Ge dangling bond backed by Si_2Ge, with added F, in the interface region of SiO2 on a strain-relaxed Si0.5Ge0.5(001) substrate, at a depth of 0.6 Å in the Si0.5Ge0.5 from interface 2 by DFT-r2SCAN (remark: one site in one model; the site was built around H, so may be tight; a lower structure may be missing; not checked against measurements) => binding energy (positive if bound) relative to interstitial F 8.8 Å into the Si0.5Ge0.5 (Fermi level at the VBM of Si0.5Ge0.5) 1.61 eV, binding energy (positive if bound) relative to interstitial F 8.8 Å into the Si0.5Ge0.5 (Fermi level at mid-gap of Si0.5Ge0.5) 1.80 eV, binding energy (positive if bound) relative to interstitial F 8.8 Å into the Si0.5Ge0.5 (Fermi level at the CBM of Si0.5Ge0.5) 1.20 eV